First-principles data

## InAlO3 (R3c), Mg substituting for Al, 1 in 8
r²SCAN results
lattice constant a: 5.159 Å
c-axis lattice parameter: 13.50 Å
average nearest-neighbor distance at the 6-coordinate dopant site: 2.061 Å
relative change in mean atomic volume: 1.967 %

## NbW (Amm2)
r²SCAN results
lattice constant a: 4.550 Å
cell parameter along the b axis: 6.458 Å
c-axis lattice parameter: 9.124 Å
mass density: 13.71 g cm⁻³
nearest-neighbor distance averaged over all atoms: 2.778 Å
minimum distance between any two atoms: 2.775 Å

## ScTi2Co3 (P4/mmm), gold incorporated on the cobalt sublattice (Au(Co)) (13-fold site), 1 in 12
r²SCAN results
lattice constant a: 3.053 Å
c-axis lattice parameter: 9.298 Å
average nearest-neighbor distance at the 13-coordinate dopant site: 2.860 Å
relative change in mean atomic volume: 2.774 %

## stannite copper cadmium germanium selenide (I-42m), chromium incorporated on the germanium sublattice (Cr(Ge)), 1 in 5
r²SCAN results
lattice constant a: 5.764 Å
c-axis lattice parameter: 11.08 Å
average nearest-neighbor distance at the 4-coordinate dopant site: 2.383 Å
relative change in mean atomic volume: -0.366 %

## Ag7Cu2 (P-3m1), lead incorporated on the silver sublattice (Pb(Ag)) (site 2 of 4), 1 in 28
r²SCAN results
lattice constant a: 2.879 Å
c-axis lattice parameter: 20.54 Å
average nearest-neighbor distance at the 12-coordinate dopant site: 2.918 Å
relative change in mean atomic volume: 1.851 %

## Al2Se3 (aluminum selenide) (Cm)
HSE results
lattice constant a: 6.846 Å
cell parameter along the b axis: 11.66 Å
c-axis lattice parameter: 3.845 Å
mass density: 3.804 g cm⁻³
nearest-neighbor distance averaged over all atoms: 2.361 Å
average distance from Se to its 2 nearest neighbors: 2.393 Å
lab value: Al2Se3 (defect wurtzite, P63mc): density 3.91 g/cm³

## RuO2 (ruthenium dioxide) (P42/mnm), cobalt incorporated on the ruthenium sublattice (Co(Ru)), 25% Co
r²SCAN results
lattice constant a: 4.432 Å
c-axis lattice parameter: 3.037 Å
average nearest-neighbor distance at the 6-coordinate dopant site: 1.905 Å
relative change in mean atomic volume: -4.324 %

## PtAl3 (Pnma)
GGA-PBEsol results
lattice constant a: 6.829 Å
cell parameter along the b axis: 7.635 Å
c-axis lattice parameter: 4.978 Å
mass density: 7.064 g cm⁻³
nearest-neighbor distance averaged over all atoms: 2.527 Å
minimum distance between any two atoms: 2.524 Å

## Mg3Au2Zn4 (C2/m)
r²SCAN results
lattice constant a: 12.82 Å
cell parameter along the b axis: 4.248 Å
c-axis lattice parameter: 6.173 Å
mass density: 7.618 g cm⁻³
nearest-neighbor distance averaged over all atoms: 2.618 Å
angle β between the conventional lattice vectors a and c: 109.2 degrees

## 6R-tantalum disulfide, lutetium incorporated on the tantalum sublattice (Lu(Ta)) (site 1 of 2), 1 in 8
r2SCAN+D3(BJ) results
lattice constant a: 3.397 Å
c-axis lattice parameter: 35.64 Å
average nearest-neighbor distance at the 6-coordinate dopant site: 2.559 Å
relative change in mean atomic volume: 2.951 %

## Ag2HPO4 (P3112), Hg substituting for Ag (5-fold site), 1 in 6
r²SCAN results
lattice constant a: 6.394 Å
c-axis lattice parameter: 8.268 Å
average nearest-neighbor distance at the 2-coordinate dopant site: 2.484 Å
relative change in mean atomic volume: 3.309 %

## Mg2SiO4 (magnesium orthosilicate) (P-3m1), silver incorporated on the silicon sublattice (Ag(Si)), 1 in 4
r²SCAN results
lattice constant a: 5.968 Å
c-axis lattice parameter: 4.894 Å
average nearest-neighbor distance at the 4-coordinate dopant site: 2.024 Å
relative change in mean atomic volume: 3.693 %